1. adsorbed H2Se on unpassivated Si(100) with a p(2×2) buckled-dimer reconstruction, coverage 0.85 per nm², reacted: split into SeH (on Si) and H (on Si), 1 Se-H bond opened: HSE06-D3//r2SCAN+rVV10 (remark: the same calculation in r2SCAN+rVV10 missed its lab check) reaction energy for chemisorption from the gas, with reaction at the surface (negative = exothermic) -2.49 eV
2. AlHMe2 adsorbed on fluorinated monoclinic HfO2(-111), with 18.3 F per nm², coverage 0.76 per nm², reacted: split into AlCH3 (on F) and CH4 (unbound), 1 Al-H and 1 Al-C bonds opened and 1 C-H bond formed: r2SCAN+rVV10 (remark: not checked against measurements; counts from the monomer, though the vapour can be largely dimers; the surface is metastable, as it has a lower form; other products may be lower) reaction energy for chemisorption from the gas, with reaction at the surface (negative = exothermic) -1.90 eV
3. Cl2 on the α-cristobalite SiO2(101) facet with 4.9 Si–CH3 moieties per nm², coverage 0.61 per nm², reacted: split into CH3Cl (with CH3 from the surface, unbound) and Cl (on Si), 1 Cl-Cl bond opened: rev-vdW-DF2//r2SCAN+rVV10 (remark: not checked against measurements; other products may be lower) reaction energy for chemisorption from the gas, with reaction at the surface (negative = exothermic) -2.20 eV
4. atomic F adsorbed on hydroxylated α-Al2O3(0001), with 15.3 bridging OH per nm², coverage 0.73 per nm², reacted: HF (with H from the surface, unbound): ωB97M-V//r2SCAN+rVV10 (remark: not checked against measurements; other products may be lower) reaction energy for chemisorption from the gas, with reaction at the surface (negative = exothermic) -1.49 eV